Calculated properties

compound, symmetry, method, result
barium titanium telluride (BaTi4Te8), "R-3m, #166", r2SCAN+rVV10, Te 5p orbital occupancy per atom 4.6; normalized first moment of the occupied Te 5p projected density of states about E_F -2.95 eV
Ti6Nb2Mo, P-3m1, DFT-r2SCAN, Mo quadrupolar coupling magnitude 0.027 MHz; position of the highest-frequency peak in the molybdenum NQR spectrum 0.008 MHz
ThICl3, C2/m, r2SCAN+rVV10, ⟨V_Bader⟩(Th) 20.3 Å^3; ⟨V_Bader⟩(I) 42.9 Å^3; ⟨V_Bader⟩(Cl) 29.8 Å^3
BaPt(PO4)2, C2/m, DFT-r2SCAN, density-of-states mass of conduction electrons 4.9 m_e; 300 K effective density of conduction-band states N_C 2.7e+20 cm^-3; energy separation to the next conduction band 0.53 eV; hole mass 3.4 m_e; effective hole mass for density of states calculations 5.5 m_e; 300 K effective density of valence-band states N_V 3.3e+20 cm^-3
yttrium scandium magnesium oxide (Y2ScMgO), "P4/mmm, #123", DFT-r2SCAN, Y 4d orbital occupancy per atom 2.3; normalized first moment of the occupied Y 4d projected density of states about E_F -1.39 eV; Sc 3d orbital occupancy per atom 1.8; normalized first moment of the occupied Sc 3d projected density of states about E_F -1.45 eV; O 2p orbital occupancy per atom 4.9; normalized first moment of the occupied O 2p projected density of states about E_F -6.32 eV
Hg2As3Cl, C2/c, r2SCAN + SOC, r2SCAN-calculated gap including spin-orbit effects 1.23 eV
magnesium rhodium silicide (MgRhSi3), "Imm2, #44", DFT-r2SCAN, Rh 4d contribution to N(E_F) in states per eV per Rh atom 0.26; Si 3p contribution to N(E_F) in states per eV per Si atom 0.18
Li2In2Te3Se, "C2, #5", r2SCAN+rVV10 shifted to the HSE06 gap, index of refraction for b-polarized light (589 nm) 2.80; refractive index at 589 nm at 40° to the c axis 2.81; n(589 nm) at 14° from the a axis 2.87